DFT results

AM05 run on MgGa2Te4 in Ama2 (remark: doubtful: it includes the strain energy of another functional's geometry) finished: formation energy per atom = -0.42 eV per atom
MACE-MPA-0 (machine-learned potential) run on TiPt2Al4 in No. 166 finished: formation energy per atom = -0.87 eV per atom